* C₃H₃BrN₂O₃ (#11): MACE-MPA-0+D3(BJ) (machine-learned potential) (remark: without LO-TO splitting) highest-frequency Γ mode without LO–TO splitting 3070 cm^-1